First-principles data

formula, space group, case, method, remark, result
hexagonal La₂O₃, P3̄m1, "Ni_La, charge -1, spin 1, about C3v symmetry, nucleus: Ni with 4 O at 2.00 to 2.03 Å, part of the defect and with the most spin", DD-PBE0 on HSE06 geometries, "transition-metal guests' couplings missed their lab check; the orbital term is left out, and may be large", axial nickel-61 hyperfine coupling constant b (convention A∥ = a + 2b) 1.07 MHz
"monoclinic Hf₀.₅Zr₀.₅O₂, space group P21/c, doped with lutetium (6.25% of cation sites) and containing 1.56% compensating oxygen vacancies", -, "in-plane lattice fixed to the polar phase's (001) plane at -2% biaxial strain, most stable orientation of this phase, one Hf₁₅Zr₁₅Lu₂O₆₃ special quasirandom structure", HSE06 on r2SCAN+rVV10 geometries, not checked against measurements, energy relative to the polar orthorhombic Pca2_1 film -43.0 meV per formula unit
N on Si's site with added H near the interface of nitrided SiO2 on Si(001), -, "Si side of interface 1, d = 2.6 Å", r2SCAN, one site in one model; includes a wider rearrangement of the stack; its rebonding leaves an atom further out short of a bond; the passivant doesn't stay bonded at the defect; not checked against measurements, energy gain on capture of a free H atom (positive if bound) without change of the charge state +1 3.95 eV
fourth intermediate in the aqueous cleavage of the Si-N bond of Si(OSiH3)(NH2)2-NHSiH3 (a cluster model of silicon oxynitride) by two HF, -, "3 further explicit waters, etchant at 1 mol/L, its parts already together, associative path; at this point: adduct", ωB97M-V/SMD//B3LYP-D4, -, WBI(Si–N_leaving) 0.66; intrinsic atomic orbital (IAO) charge on the Si center 1.79 e; IAO charge on the leaving N -1.20 e; bond order (Wiberg) of the new Si–F linkage 0.46
α-quartz SiO₂, P3₂21, "Zr_Si–Sn_Si, charge +1, spin 1/2, about C1 symmetry, nucleus: Sn with 4 O at 1.90 to 2.01 Å, part of the defect, 2.01 Å from the atom with the most spin", PBEsol on HSE06 geometries, -, Voronoi spin population of the atom -0.008 electrons
"splitting of an adsorbed H₂ molecule into 2 H adatoms on I-precovered Mo(321), I coverage 6.3 nm⁻²", -, simulation cell of 1.11 nm² in the surface plane, optB88-vdW//rev-vdW-DF2, not checked against measurements; an adsorbed state may be short-lived, "reaction energy E_rxn, non-interacting separate adsorbates -1.04 eV"
gaseous Zr(OMe)4(SMe2), -, name: (dimethyl sulfide)tetramethoxozirconium, ωB97X-D3(BJ), -, energy of zero-point vibrations 6.650 eV
rearranged form of amorphous Si3N4 with F and NH, -, "one impact of a neutral 50 eV Ar atom, incident at 75° from the normal, on a line that passes 0.80 Å from H 0.7 Å above the top and 1.53 Å from N at the top, slab at 0 K", RPBE on r2SCAN geometries, "not checked against measurements; a longer run might end differently; one trajectory, not a mean; a learned potential made the glass", "total-energy difference, final state (relaxed slab, departed species at rest) minus initial state (undisturbed slab, free projectile) 3.02 eV"